Computed values

BEEF-vdW predicts that Cs2ThBr6 (space group Fm-3m, #225) (remark: doubtful) has an orientationally averaged effective hole mass (harmonic average) of 1.945 m_e.
r²SCAN+SOC gives a substitutional indium impurity at the silicon site in La3CuAl3Si2 (space group P31m, #157) (site fraction 1/6) a DOS within ~0.4 eV of EF of 0.424 states/eV per atom.